crystal; space group; system; functional; remark; result
2H-WSe2; -; tantalum interstitial (Ta_i); r2SCAN+rVV10 with HSE06 band edges; "a lower state may be missing; such peaks were too low in GaN"; emission peak energy for radiative hole capture in charge state +1 1.20 eV
beta-Si3N4; -; germanium on the silicon site (Ge_Si), charge -1, spin 1/2, about Cs symmetry, nucleus: Si with 4 N at 1.73 to 1.74 Å, 4.51 Å from the atom with the most spin; r2SCAN on HSE06 geometries; "this charge is never the stable one; the isotropic part lacks core polarization"; "isotropic ²⁹Si hyperfine parameter A_iso -18.9 MHz; axial component b of the ²⁹Si hyperfine tensor (A∥ = a + 2b) -0.82 MHz"
one Au atom on free-standing monolayer h-BN with a single B vacancy, at 6% biaxial tension; -; -; r2SCAN+rVV10; this method missed its lab check; "E_ads at the most favorable site, referenced to the isolated atom, positive for binding 4.55 eV; saddle-point energy for permeation relative to the free atom -4.12 eV; formation energy at the most stable site, referenced to bulk Au -0.74 eV; transition-state energy for passing through the sheet, relative to bulk Au -0.31 eV; energy change from an adatom on the pristine sheet to the most stable site -3.88 eV; transition-state energy of through-layer migration, adatom on the pristine layer as reference -3.45 eV"
layered hexagonal (held flat) AlN with Ca on 8.33% of the cation sites and Si on 8.33% of the cation sites; -; clamped to the wurtzite phase's (0001) plane at 0% biaxial strain, one quasi-random Al40Ca4Si4N48 cell; DFT-LDA; not checked against measurements; energy referenced to the wurtzite film 426.3 meV per formula unit
BN; F-43m; under (111)[-1-12] shear, all other stress components relaxed; DFT (PBEsol); the same calculation in r2SCAN missed its lab check; theoretical strength in shear τth (first local maximum of the Cauchy stress) 91.8 GPa
splitting of the silicon–oxygen bond in Si(OH)3-OH by the joint action of H3PO4 and the H3O⁺ cation in water; -; associative mechanism, 3 additional explicit waters, preformed etchant complex at 1 mol/L; ωB97M-V/SMD//B3LYP-D4; "this method missed its lab check; the change with temperature is unreliable"; "free energy of activation ΔG_act (80 °C, max. rise from reactants or any prior minimum) 59.2 kJ mol⁻¹; common logarithm of the transition-state theory (TST) rate per bond per second with 1 molar pre-associated etchant at 80 °C 4.1; free energy of activation ΔG_act (160 °C, max. rise from reactants or any prior minimum) 75.4 kJ mol⁻¹; common logarithm of the transition-state theory (TST) rate per bond per second with 1 molar pre-associated etchant at 160 °C 3.9"
B2 AuZn; -; r²SCAN geometry; PBEsol + Boltzmann transport with a constant mean free path; "the same calculation in r2SCAN missed its lab check; the lattice has imaginary phonons at 295 K in one or more functionals"; "apparent carrier density 1/(e·abs(⟨RH⟩)) at 295 K 14.9 ×10²² cm⁻³; Hall mobility at 295 K divided by the mean free path in nm 0.509 cm²/Vs"
4H-SiC; P63mc; Se on C's site, on the hexagonal site of C, net spin 0 μB at charge +2 and 1 μB at charge +1; DD-r2SCAN; "from an extrapolated curve; such values missed their lab check"; "structural relaxation energy of the q = +1 state from the atomic positions of the q = +2 state 0.46 eV; dimensionless Huang–Rhys coupling constant S for the defect relaxing in charge state +1 from its charge +2 geometry 9.3"
O-vacancy defect near the interface of an amorphous SiO2 film on amorphous InGaZnO4 (model #2); -; 5.4 Å into the amorphous SiO2 from interface 1, total charge 0, reaction: Si-Si + a free H atom → Si• + H-Si, or a bridge of H; RPBE; "one path at one site in one model; the start was held apart, and is no minimum; a doubtful saddle; no saddle lies above both ends; not checked against measurements"; energy barrier from the initial state to the transition state 0.00 eV
the gas-phase dissociative electron attachment e⁻ + SbFBr → SbF⁻ + Br; -; -; PBE0-D3(BJ)//ωB97X-D3(BJ); not checked against measurements; Eth (thermochemical, 0 K) 1.58 eV
gaseous RuS3; -; name: ruthenium trisulfide; ωB97X-D3(BJ); -; ZPE correction 0.139 eV
α-cristobalite SiO2(101) with 4.9 single silanols per nm²; -; band of the C-H stretch of CH bonded to two C (5 modes per cell) at the reacting site after the step O-H* + SiPh(OMe)3 → O-SiPh(OMe)2* + MeOH, 1.6 nm² cell; DFT (PBEsol); "not checked against measurements; the product may have lower forms"; infrared intensity per cell for polarization perpendicular to the surface 10 km/mol